Calculated properties

crystal, space group, system, functional, remark, mean electron effective mass [electron masses], experimental value
rhombohedral In2Sc5N7, R-3m, +1.5% biaxial strain in the (0001) plane, PBE, -, 0.52, -
monoclinic MnCdSe2, Cm, +1.6% biaxial strain in the (010) plane, LDA, -, 0.14, -
HfSn2GeO8, Imm2, -, PBE+U, -, 0.24, -
tetragonal HfZrPb2O6, P4mm, -, PBE, -, 0.34, -
rhombohedral ZnPbTe2, R3m, -, PBE, -, 0.42, -
monoclinic SnSi2O6, C2, -0.8% biaxial strain in the (001) plane, vdW-DF-cx, -, 0.59, -
tetragonal barium titanate, P4mm, -, PBEsol, -, 0.64, electron mass 6.5 m_e
monoclinic ordered Hf0.25Ti0.75O2, Cm, -1.5% biaxial strain in the (100) plane, GFN1-xTB (tight binding), doubtful, 2.73, -